DFT results

Task: estimate the ωB97M-V//ωB97X-D3(BJ) result for SOF⁻ formation by electron attachment to gas-phase SOF2 with loss of a neutral fluorine atom (remark: not checked against measurements).
Answer: thermodynamic threshold energy at 0 K 2.68 eV

Q: What does ωB97M-V//ωB97X-D3(BJ) give for the gas-phase dissociative ionization e⁻ + WCl5(OiPr) → WCl5⁺ + OiPr + 2 e⁻ (remark: not checked against measurements)?
A: The thermodynamic threshold energy at 0 K is 11.56 eV.

Task: estimate the r2SCAN-D4//ωB97X-D3(BJ) result for the gas-phase DEA reaction CuFCl + e⁻ → CuF + Cl⁻ (remark: not checked against measurements; an electronic state is unsure).
Answer: thermodynamic threshold energy at 0 K -0.19 eV

Q: What does r2SCAN-D4//ωB97X-D3(BJ) give for CClBr⁺ formation from gas-phase CHClBr (e⁻ + CHClBr → CClBr⁺ + H + 2e⁻) (remark: not checked against measurements)?
A: The thermodynamic threshold energy at 0 K is 12.52 eV.